[r2SCAN+rVV10] CePbNa2Br8 (space group #10): nearest-neighbour bond length d(Ce–Br) = 2.78 Å, nearest-neighbour bond length d(Na–Br) = 2.83 Å, nearest-neighbour bond length d(Pb–Br) = 2.91 Å
[r2SCAN+rVV10] LaBi2Cu2O4Se2 (space group I4/mmm): average net Bader charge per La atom = 2.18 e, average net Bader charge per Bi atom = 1.83 e, average net Bader charge per Cu atom = 0.43 e, average net Bader charge per O atom = -1.30 e, average net Bader charge per Se atom = -0.76 e
[r2SCAN+rVV10] LaEu2SnN (space group P4/mmm): worst-axis ρ0λ = 122 ×10⁻¹⁶ Ω m², degree of transport spin polarisation = 7 %
[r2SCAN+U] MnBiSrSbO6 (space group #7): E_form = -2.1 eV atom⁻¹
[r2SCAN] Ag3La (space group #194): electric field gradient Vzz at La = -2.99 ×10²¹ V/m², lanthanum electric field gradient (EFG) asymmetry parameter = 0.00, La NQCC (absolute value) = 14.9 MHz, highest zero-field quadrupole resonance frequency of the La nuclei = 3.19 MHz, electric field gradient Vzz at Ag = -5.05 ×10²¹ V/m², silver electric field gradient (EFG) asymmetry parameter = 0.18
[r2SCAN] Zn4Zr5Sc (space group #123): average atomic basin volume of scandium from Bader analysis = 14.7 Å^3, average atomic basin volume of zirconium from Bader analysis = 20.0 Å^3, average atomic basin volume of zinc from Bader analysis = 20.1 Å^3
[r2SCAN+rVV10] Rb2TlCdBr6 (space group P21/c): nearest-neighbour bond length d(Cd–Br) = 2.75 Å, nearest-neighbour bond length d(Tl–Br) = 2.92 Å, nearest-neighbour bond length d(Rb–Br) = 3.45 Å
[r2SCAN+rVV10] CoY6Te2 (space group #38): average net Bader charge per Y atom = 1.07 e, average net Bader charge per Co atom = -2.77 e, average net Bader charge per Te atom = -1.83 e
[r2SCAN] PtCo3 (space group #12): average atomic basin volume of cobalt from Bader analysis = 10.6 Å^3, average atomic basin volume of platinum from Bader analysis = 16.8 Å^3
[r2SCAN] PdNi2Zr (space group #123): average net Bader charge per Zr atom = 1.67 e, average net Bader charge per Ni atom = -0.43 e, average net Bader charge per Pd atom = -0.81 e
[r2SCAN] Sr2Pd6BP (space group R-3m): shear modulus G = 30.0 GPa, Young's modulus of elasticity = 82.7 GPa, Poisson coefficient = 0.38, crystallographic density Dx = 7.91 g cm⁻³, bulk modulus B = 111 GPa, universal anisotropic index = 1.0
[r2SCAN] AuBa2N (space group #166): Eg (r2SCAN, no SOC) = 0.71 eV
[r2SCAN] ZnPtNiHf (space group #119): interband ε2 at 0.5 eV = 56, interband ε2 at 0.75 eV = 42, interband ε2 at 1 eV = 38, interband ε2 at 1.25 eV = 30, interband ε2 at 1.5 eV = 29, interband ε2 at 2 eV = 26
[r2SCAN] stronalsite (Al4SrNa2Si4O16): Sr NQCC (absolute value) = 36.3 MHz, highest zero-field quadrupole resonance frequency of the Sr nuclei = 6.04 MHz
[r2SCAN] Ta5Nb2Ni6 (space group R-3m): shear modulus G = 103 GPa, Young's modulus of elasticity = 267 GPa, Poisson coefficient = 0.30, crystallographic density Dx = 12.9 g cm⁻³, bulk modulus B = 226 GPa, universal anisotropic index = 0.11
[r2SCAN] ZnPdNiMg (space group #216): free-carrier plasma frequency = 6.52 eV, root mean square (RMS) electron velocity on the Fermi surface = 6.93 ×10⁵ m/s, ρ0 × λ = 9.36 ×10⁻¹⁶ Ω m², degree of transport spin polarisation = 31 %